| Formula | System | Theory | Remark | ³³S hfcc a_iso [MHz] | Uniaxial hyperfine constant (A∥ − a)/2 of sulfur-33 [MHz] |
|---|---|---|---|---|---|
| c-Si | Se–S complex (Se_Si–S_Si), charge +1, spin 1/2, about C3v symmetry, nucleus: S with 3 Si at 2.29 Å, part of the defect, 2.29 Å from the atom with the most spin | DD-PBE0 on HSE06 geometries | probably depends on the cell's size; sensitive to the k-mesh; the isotropic part lacks core polarization | 111 | 0.75 |